Crystal, Case, Functional, Remark, Result
transition state in the aqueous oxidation of the Si-B bond of Si(OH)3-BH3⁻ (a cluster model of boron-doped silicon) by peracetic acid, "3 further explicit waters, etchant at 1 mol/L, one-step oxidation; at this point: Si-O forms, B-O forms, Si-B breaks and O-O breaks", ωB97M-V/SMD//B3LYP-D4, -, WBI of the Si–B bond to the leaving group 0.82; IAO partial charge of the central Si 1.64 e; intrinsic atomic orbital (IAO) charge of the departing boron -0.78 e; Wiberg bond order of the Si–O bond being formed 0.18
first transition state in the aqueous cleavage of the Si-B bond of Si(OH)3-BH3⁻ (a cluster model of boron-doped silicon) by HF2⁻, "3 further explicit waters, etchant at 1 mol/L, direct path with no adduct; at this point: H transfer", ωB97M-V/SMD//B3LYP-D4, continuum solvation is poor at so high a charge, WBI of the Si–B bond to the leaving group 0.86; IAO partial charge of the central Si 1.67 e; intrinsic atomic orbital (IAO) charge of the departing boron -0.69 e